Pt4PbBi2Sb (space group Pmm2)
functional: PBE
volume: 23 Å³/atom

Ge4Si5C5 (space group Cm), [100] axis strained uniaxially by -3.6%
functional: PET-OMat-S (machine-learned potential)
volume: 14 Å³/atom

Pb4As2S5Te2 (space group R-3m)
functional: HSE06
calculated smallest direct gap: 0.579 eV

KLaTi2O6 (space group Fm-3m)
functional: PBE
remark: doubtful: it includes the strain energy of another functional's geometry
energy relative to the Pmm2 order: 53.70 meV/atom

V5Pd9As7 (space group Amm2)
functional: PBE
lattice constant a: 3.740 Å
lattice constant b: 27.08 Å
lattice constant c: 6.505 Å

MnN2O6 (space group Pa-3)
functional: PBE
calculated band gap: 1.5 eV

ordered Mg0.8Zn0.2O (space group R-3m), [0001] axis strained uniaxially by -1.5%
functional: PBEsol
volume: 9 Å³/atom

ordered WSe1.75Te0.25 (space group P3m1), (0001) biaxial strain, ε∥ = +3%, ε⊥ = 0
functional: GFN1-xTB (tight binding)
remark: doubtful
electron effective mass: 0.73 m_e

MnZnTe2 (space group R-3m), ε = +2.4% along [0001], all other strain components zero
functional: PBE
density of states within about 0.2 eV of the Fermi level: 0.497 states/eV per atom
mean Fermi velocity: 4.993 10⁵ m/s
spin polarisation near the Fermi level: 4.24 %
largest spin moment on one atom: 3.714 μB

Ba2TiSnO6 (space group Pmm2), +1% biaxial strain in the (010) plane
functional: rigid-ion Morse (force field)
remark: doubtful
volume: 14 Å³/atom

In3GaTe2Se2 (space group P3m1), biaxial ε∥ = -0.5%, (0001) plane
functional: PET-OMAD-S+D3(BJ) (machine-learned potential)
energy relative to the unstrained cell: 0.311 meV/atom
mean in-plane stress, positive in tension: -0.368 GPa

WSe2, 2D form, using the WS2 cell parameters
functional: HSE06@PBE
ionization potential: 5.1 eV

CuIn5Se8 (space group P-42m)
functional: PET-OMAD-S (machine-learned potential)
volume: 27 Å³/atom

Mg2ZnO3 (space group C2/m), biaxial ε∥ = +0.75%, (001) plane
functional: PBE
hole mass (harmonic mean over directions): 1.944 m_e
energy relative to the unstrained cell: 1.027 meV/atom
mean in-plane stress, positive in tension: 2.487 GPa

ordered Hf0.5Ti0.5S2 (space group P-3m1), biaxial ε∥ = -2%, (0001) plane
functional: PET-OMat-S+D3(BJ) (machine-learned potential)
energy relative to the unstrained cell: 7.849 meV/atom
mean in-plane stress, positive in tension: -3.200 GPa

Lu2YSc3O9 (space group P3m1), (0001) biaxial strain, ε∥ = +3%, ε⊥ = 0
functional: r2SCAN
mean distance to the nearest neighbour: 2.216 Å
shortest distance from Y to its first shell of neighbours: 2.201 Å
longest distance from Y to its first shell of neighbours: 2.201 Å